According to r2SCAN+rVV10, Mg_4 on Si(100)-(2×1) fully terminated by H at one H per dimer atom (lowest flat-lying form) has a shortest Mg-Mg bond length in the cluster of 2.94 Å, a shortest distance to a surface H atom of 2.33 Å, a ms of the cluster (Hirshfeld, net) of 0.0 Bohr magnetons and an E_adh (vs. isolated cluster at its as-adsorbed geometry, positive if bound) of 2.17 eV.